We ran PBEsol on r2SCAN+rVV10 geometries on a shorted capacitor of polar (Pca21) Hf0.5Zr0.5O2 (001) between N-ended TiN(111) electrodes (8 cation planes thick, ordered alloy, rock-salt TiN strained to fit the film, abrupt single-domain model, polarization counted from cubic fluorite, with 1 O added for each outermost cation at its top interface, polarized toward the top interface) (remark: not checked against measurements; an electrode reconstructed; an electrode reconstructed in the reference capacitor; includes any change in the interface's reconstruction) and found that its uncorrected ΔE_ox (stoichiometric → oxidised interface, vs. O2 at 0 K) is -2.41 eV per O added.